[PBE+D3(BJ)] VS2, sheet: heat of formation = -0.89 eV atom⁻¹
[PET-OMAD-S (machine-learned potential)] zincblende AlSb: K0 = 47 GPa; vs experimental value: bulk modulus 56 GPa